Relaxed structures from a DFT study of the aqueous equilibrium [Cu(H2O)4]⁺ + C6H8N3O2⁻ ⇌ [Cu(C6H8N3O2)(H2O)] + 3 H2O; ligand, in any protonation state: L-histidinate

They can include metastable forms and fragments. Learned potentials proposed many of the starting structures.

A dissolved species (6 C, 1 Cu, 10 H, 3 N and 3 O atoms, singlet), relaxed in B3LYP-D4 in a continuum of water:
23
pbc="F F F"
Cu -1.585 -0.02 0.812
N -1.568 0.394 -1.247
C -0.211 0.322 -1.828
C 0.785 1.158 -0.997
C 1.22 0.538 0.295
C 2.496 0.301 0.751
N 2.358 -0.285 1.99
C 1.042 -0.399 2.262
N 0.323 0.091 1.258
C 0.257 -1.141 -2.007
O -0.547 -2.069 -1.727
O 1.426 -1.295 -2.456
H -2.182 -0.251 -1.748
H -1.946 1.331 -1.407
H -0.218 0.751 -2.846
H 0.317 2.14 -0.806
H 1.68 1.351 -1.603
H 3.467 0.496 0.305
H 0.652 -0.834 3.18
O -3.405 -0.351 1.663
H -3.412 -0.885 2.474
H 3.116 -0.582 2.601
H -4.066 -0.759 1.081

A dissolved species (6 C, 1 Cu, 10 H, 3 N and 3 O atoms, singlet), relaxed in B3LYP-D4 in a continuum of water:
23
pbc="F F F"
Cu -2.176 0.557 -1.363
N 1.616 -1.446 -0.083
C 1.256 -0.225 -0.865
C 0.829 0.905 0.083
C -0.341 0.555 0.944
C -0.377 0.314 2.296
N -1.685 0.006 2.596
C -2.407 0.055 1.461
N -1.624 0.384 0.437
C 2.44 0.189 -1.77
O 3.512 -0.456 -1.648
O 2.214 1.143 -2.552
H 1.893 -2.218 -0.704
H 2.413 -1.267 0.544
H 0.415 -0.511 -1.514
H 0.586 1.775 -0.546
H 1.679 1.185 0.724
H 0.404 0.343 3.051
H -3.475 -0.145 1.415
O -2.686 0.787 -3.12
H -3.261 0.06 -3.399
H -2.052 -0.219 3.519
H 0.828 -1.772 0.494

A dissolved species (6 C, 1 Cu, 10 H, 3 N and 3 O atoms, singlet), relaxed in B3LYP-D4 in a continuum of water:
23
pbc="F F F"
Cu -1.614 -0.056 0.729
N -1.497 0.342 -1.33
C -0.115 0.26 -1.846
C 0.845 1.095 -0.973
C 1.216 0.479 0.341
C 2.467 0.233 0.854
N 2.268 -0.345 2.089
C 0.939 -0.445 2.302
N 0.271 0.046 1.265
C 0.352 -1.206 -1.996
O -0.474 -2.128 -1.761
O 1.543 -1.37 -2.377
H -2.089 -0.305 -1.855
H -1.863 1.279 -1.515
H -0.072 0.683 -2.865
H 0.373 2.08 -0.809
H 1.768 1.281 -1.537
H 3.459 0.415 0.452
H 0.504 -0.87 3.204
O -3.458 -0.479 1.485
H -4.207 -0.102 0.996
H 2.995 -0.645 2.736
H -3.611 -0.243 2.414

A dissolved species (6 C, 1 Cu, 10 H, 3 N and 3 O atoms, singlet), relaxed in B3LYP-D4 in a continuum of water:
23
pbc="F F F"
Cu 0.328 0.617 -1.705
N -1.291 1.228 -0.508
C -1.451 0.429 0.721
C -0.099 0.277 1.456
C 0.857 -0.69 0.831
C 1.488 -1.767 1.41
N 2.272 -2.327 0.424
C 2.109 -1.611 -0.707
N 1.261 -0.611 -0.496
C -2.495 1.021 1.701
O -2.75 2.252 1.622
O -3 0.219 2.534
H -1.157 2.207 -0.239
H -2.168 1.215 -1.034
H -1.807 -0.57 0.43
H -0.289 -0.061 2.484
H 0.364 1.277 1.53
H 1.447 -2.169 2.419
H 2.614 -1.84 -1.643
O 0.427 1.444 -3.56
H 2.874 -3.142 0.527
H 0.896 0.929 -4.236
H -0.428 1.673 -3.959

A dissolved species with 12 outer waters (6 C, 1 Cu, 34 H, 3 N and 15 O atoms, singlet), relaxed in B3LYP-D4 in a continuum of water:
59
pbc="F F F"
Cu 1.342 -0.27 -1.373
N -0.341 0.436 -0.226
C -0.422 -0.186 1.098
C 0.94 -0.109 1.828
C 1.941 -1.11 1.343
C 2.637 -2.049 2.07
N 3.424 -2.733 1.17
C 3.2 -2.219 -0.054
N 2.308 -1.233 0.009
C -1.512 0.408 2.008
O -1.832 1.626 1.855
O -2.018 -0.353 2.875
H -0.238 1.449 -0.129
H -1.212 0.281 -0.74
H -0.681 -1.245 0.957
H 0.792 -0.278 2.903
H 1.33 0.917 1.715
H 2.639 -2.275 3.133
H 3.693 -2.576 -0.956
O 1.15 0.422 -3.229
H 4.078 -3.503 1.393
H 1.44 -0.188 -3.96
H 0.229 0.745 -3.433
O 2.165 -1.097 -5.191
H 2.399 -1.99 -4.894
H 3.026 -0.614 -5.27
O -1.306 1.39 -3.61
H -1.669 1.305 -4.504
H -1.967 0.955 -3.013
O 4.391 0.501 -5.302
H 4.08 1.157 -4.63
H 5.192 0.109 -4.922
O -4.43 0.476 3.884
H -4.246 1.439 3.943
H -3.563 0.121 3.564
O -2.988 0.189 -1.843
H -3.436 0.78 -1.179
H -3.678 -0.4 -2.183
O -5.867 0.431 1.558
H -6.698 0.903 1.713
H -5.404 0.428 2.437
O -3.348 3.06 3.619
H -2.785 2.56 2.975
H -3.864 3.673 3.074
O 3.22 2.239 -3.515
H 3.665 2.326 -2.658
H 2.436 1.667 -3.338
O -0.883 -2.83 3.331
H -1.282 -1.945 3.146
H -0.034 -2.81 2.865
O 5.202 -4.847 1.874
H 5.088 -5.654 1.346
H 6.139 -4.62 1.769
O -4.005 1.828 0.06
H -4.711 1.358 0.567
H -3.239 1.837 0.673
O -0.247 3.61 0.822
H -0.804 2.9 1.22
H 0.563 3.609 1.353

A dissolved species with 12 outer waters (6 C, 1 Cu, 36 H, 3 N and 16 O atoms, singlet), relaxed in B3LYP-D4 in a continuum of water:
62
pbc="F F F"
Cu 0.539 1.042 0.764
N -0.857 2.342 0
C -1.09 2.238 -1.452
C 0.251 2.273 -2.227
C 1.033 1.001 -2.136
C 1.327 0.081 -3.117
N 2.019 -0.935 -2.498
C 2.123 -0.634 -1.19
N 1.537 0.532 -0.93
C -1.865 0.965 -1.824
O -2.234 0.871 -3.025
O -2.066 0.082 -0.943
H -1.747 2.281 0.498
H -0.485 3.273 0.21
H -1.697 3.089 -1.804
H 0.842 3.119 -1.838
H 0.04 2.485 -3.283
H 1.104 0.069 -4.181
H 2.62 -1.272 -0.464
O -2.751 -0.07 1.687
O 1.139 0.625 2.654
H 2.346 -1.822 -2.915
H -2.345 -0.931 1.924
H -2.475 0.072 0.75
H 0.721 1.312 3.233
H 0.906 -0.275 3.014
O 3.144 2.813 0.373
H 3.495 2.298 1.137
H 2.674 2.136 -0.151
O -0.923 -2.407 -0.716
H -1.522 -2.918 -1.318
H -1.198 -1.47 -0.851
O 3.814 1.259 2.575
H 2.882 0.942 2.653
H 4.331 0.471 2.348
O -2.559 2.259 3.03
H -3.225 2.237 3.733
H -2.612 1.371 2.587
O 1.353 -3.953 -0.678
H 0.603 -3.312 -0.687
H 1.937 -3.642 0.03
O 2.636 -3.65 -3.1
H 3.558 -3.934 -3.008
H 2.219 -3.839 -2.222
O -1.479 -2.569 1.927
H -1.286 -2.609 0.951
H -1.991 -3.365 2.133
O -2.577 -3.652 -2.49
H -2.876 -2.859 -3.007
H -3.38 -3.996 -2.07
O -3.261 -1.44 -3.928
H -2.901 -0.59 -3.545
H -4.219 -1.307 -3.983
O -0.023 2.755 3.766
H 0.028 3.008 4.7
H -0.988 2.604 3.57
O 1.145 4.356 1.692
H 0.777 3.797 2.407
H 1.817 3.797 1.244
O 0.542 -1.814 3.562
H 1.293 -2.419 3.465
H -0.162 -2.17 2.962
